At the DFT-PBEsol level, monoclinic Cs₂ThSnS₄ [P2/m, #10] shows a ΔEf of -1.4 eV per atom.
At the DFT-PBEsol level, rhombohedral RhSc₂AlS₆ [R3̄, #148] shows a ΔEf of -1.3 eV per atom.
At the DFT-HSE06 level, tetragonal Ag₂Pt₃Zn [P4/mmm, #123] shows a ΔEf of -0.3 eV per atom.
According to DFT-r2SCAN, LaSc3O6 [R3] has a ΔEf of -3.8 eV per atom.
According to TM, La6Sn3O2 [I4/mmm] has a ΔEf of -1.6 eV per atom.
According to r2SCAN+D3(BJ)-ATM, rhombohedral Sr₂ScSbO₆ [R3̄, #148] has a ΔEf of -3.0 eV per atom.
According to DFT-PBEsol, 2H-VSe2 [P63/mmc] (remark: doubtful: it includes the strain energy of another functional's geometry) has a ΔEf of -0.7 eV per atom.
At the DFT-HSE06 level, cubic CrCu₃Se₄ [P4̄3m, #215] shows a ΔEf of -0.3 eV per atom.
According to WC, SrBiS2Cl [C2/m] has a ΔEf of -1.5 eV per atom.
According to DFT-r2SCAN, tetragonal Ru₄Zn₂GaGe [P4/mmm, #123] has a ΔEf of -0.1 eV per atom.
According to SevenNet-l3i5 (machine-learned potential), Ba2Nb2O7 [C2/m] has a ΔEf of -2.8 eV per atom.
At the DFT-r2SCAN level, monoclinic CoNi₃Ag₂ [P2/m, #10] shows a ΔEf of 0.3 eV per atom.